Simulation summary

LDA run on Ga3Sc2AlPN5 (P3) finished: directionally averaged hole effective mass (harmonic mean) = 0.580 m₀
PBE run on ordered PbZr0.5Hf0.5O3 (R3m) (remark: doubtful) finished: directionally averaged hole effective mass (harmonic mean) = 0.970 m₀
r2SCAN run on MgCdZnO3 (P21), -1.5% biaxial strain in the (001) plane (remark: doubtful) finished: directionally averaged hole effective mass (harmonic mean) = 0.878 m₀
PBE run on ferroelectric LiNbO3 (R3c), -3% uniaxial strain along [11-20] finished: directionally averaged hole effective mass (harmonic mean) = 1.853 m₀
LDA run on Sr2H3I (P-3m1) finished: directionally averaged hole effective mass (harmonic mean) = 0.265 m₀
revPBE run on matlockite-type SrFCl (P4/nmm), +2.4% biaxial strain in the (001) plane (remark: doubtful) finished: directionally averaged hole effective mass (harmonic mean) = 1.615 m₀
r2SCAN run on potassium tantalum oxide (KTaO3) (Pm-3m), biaxial ε_∥ = -1%, (001) plane (remark: doubtful) finished: directionally averaged hole effective mass (harmonic mean) = 1.451 m₀
LAK run on GeSi2O6 (C222) (remark: doubtful) finished: directionally averaged hole effective mass (harmonic mean) = 2.857 m₀
PBE run on ordered Sn0.2Ge0.8Te (Cm), biaxial ε_∥ = +1.2%, (001) plane (remark: doubtful) finished: directionally averaged hole effective mass (harmonic mean) = 0.109 m₀
PBE run on barium strontium zirconium oxide (BaSr2Zr3O9) (Cmmm) (remark: doubtful) finished: directionally averaged hole effective mass (harmonic mean) = 1.270 m₀
PBE run on barium silver antimonide (Ba2AgSb) (Fm-3m), +1% (110) biaxial strain, out-of-plane dimension fixed (remark: doubtful: the gap is so narrow that the bands may be inverted) finished: directionally averaged hole effective mass (harmonic mean) = 0.216 m₀
rVV10 run on lead selenide (PbSe), 2D slab, uniaxial ΔL/L_0 = +1% along the in-plane direction orthogonal to a shortest lattice vector finished: directionally averaged hole effective mass (harmonic mean) = 0.136 m₀, energy relative to the unstrained structure = 0.459 meV/atom, uniaxial stress (tension positive) = 0.334 N/m
r2SCAN run on calcium mercury fluoride (CaHgF4) (Cmmm) (remark: doubtful) finished: directionally averaged hole effective mass (harmonic mean) = 2.323 m₀
revPBE run on zirconium molybdenum oxide (ZrMoO5) (Pm), biaxial ε_∥ = -0.5%, (010) plane finished: directionally averaged hole effective mass (harmonic mean) = 1.941 m₀, energy relative to the unstrained structure = 0.624 meV/atom, average in-plane stress (tensile positive) = -1.414 GPa
rSCAN run on TiO2 (P3121), +1% uniaxial strain along [0001], other dimensions held (remark: doubtful) finished: directionally averaged hole effective mass (harmonic mean) = 1.721 m₀; vs measured: unstrained TiO2 (anatase, I41/amd): hole mass = 0.8 m_e
r2SCAN run on BaSrHf2O6 (P4/mmm), at 9 GPa (remark: doubtful) finished: directionally averaged hole effective mass (harmonic mean) = 1.219 m₀